Q: What does LDA give for ZnSiAs₂ (zinc silicon arsenide) in I-42d (at the lattice parameters of CdSiAs₂)?
A: The hole mass (harmonic mean over directions) is 0.062 m_e.

Q: What does PBEsol give for Sr2HfSnO6 in P4/mcc (remark: doubtful)?
A: The hole mass (harmonic mean over directions) is 2.268 m_e.

Q: What does SCAN give for tetragonal hafnia (remark: doubtful)?
A: The hole mass (harmonic mean over directions) is 1.691 m_e.

Task: estimate the rSCAN result for BaAlSiH in P3m1 (under biaxial strain of +0.5% in the (0001) plane) (remark: doubtful).
Answer: hole mass (harmonic mean over directions) 0.820 m_e

Task: estimate the PBE result for CdZnW₂O₈ in P2 (remark: doubtful).
Answer: hole mass (harmonic mean over directions) 1.157 m_e

Q: What does PBEsol give for KLiBi₂O₆ in R3 (remark: doubtful)?
A: The hole mass (harmonic mean over directions) is 2.687 m_e.

Task: estimate the PBEsol result for chalcopyrite zinc silicon phosphide.
Answer: hole mass (harmonic mean over directions) 0.263 m_e
Measurements on it find a hole mass of 0.4 m_e (300 K, Hall effect).

Q: What does r2SCAN give for Ga₂PAs in Pmn2₁ (under biaxial strain of -1% in the (001) plane)?
A: The hole mass (harmonic mean over directions) is 0.191 m_e, the energy relative to the unstrained cell is 1.906 meV/atom and the mean in-plane stress, positive in tension is -1.433 GPa.

Task: estimate the r2SCAN result for monoclinic gallium sesquisulfide (remark: doubtful).
Answer: hole mass (harmonic mean over directions) 0.897 m_e

Task: estimate the r2SCAN result for cubic STO (remark: doubtful).
Answer: hole mass (harmonic mean over directions) 1.158 m_e

Task: estimate the r2SCAN result for Zn₂SnSiO₆ in R3 (under biaxial strain of -2.4% in the (0001) plane) (remark: doubtful).
Answer: hole mass (harmonic mean over directions) 1.785 m_e

Task: estimate the WC result for K₂TaNbO₆ in P4mm (+1.5% uniaxial deformation along [100]) (remark: doubtful).
Answer: hole mass (harmonic mean over directions) 1.530 m_e

Q: What does r2SCAN give for ScTaO₄ (scandium tantalate) in Cmmm?
A: The hole mass (harmonic mean over directions) is 2.082 m_e.

Task: estimate the r2SCAN result for Sc₂In₃Al₂N₇ in R3m (+0.5% uniaxial deformation along [0001]).
Answer: hole mass (harmonic mean over directions) 0.607 m_e, energy relative to the unstrained cell 0.301 meV/atom and uniaxial stress, positive in tension 2.055 GPa

Task: estimate the PBEsol result for Pb₂ZrSnO₆ in I4/m (under 8 GPa pressure).
Answer: hole mass (harmonic mean over directions) 0.785 m_e

Task: estimate the mBJ result for ScGa3O6 in Cm (remark: doubtful).
Answer: hole mass (harmonic mean over directions) 1.496 m_e

Q: What does r2SCAN give for GaAlN₂ in P3m1?
A: The hole mass (harmonic mean over directions) is 0.689 m_e.

Task: estimate the PBE result for Pb3Ti2SnO9 in Pm (+0.8% uniaxial strain along [010]) (remark: doubtful).
Answer: hole mass (harmonic mean over directions) 0.688 m_e

Task: estimate the PBEsol result for SrCaTi₂O₆ in I-42m (remark: doubtful).
Answer: hole mass (harmonic mean over directions) 1.851 m_e

Task: estimate the LDA result for Sr₂BiNbO₆ in I4/m (under 2.5 GPa pressure).
Answer: hole mass (harmonic mean over directions) 0.427 m_e

Task: estimate the PBE result for PbCdS₂ in R-3m.
Answer: hole mass (harmonic mean over directions) 0.512 m_e

Q: What does PBE+D3(BJ) give for Sn₄S₇Se in P3m1?
A: The hole mass (harmonic mean over directions) is 0.540 m_e.

Task: estimate the PBEsol result for Sc₂YAlO₆ in P-6m2 (remark: doubtful).
Answer: hole mass (harmonic mean over directions) 2.733 m_e

Q: What does rSCAN give for cubic perovskite LAO (under biaxial strain of -1.2% in the (111) plane)?
A: The hole mass (harmonic mean over directions) is 0.910 m_e.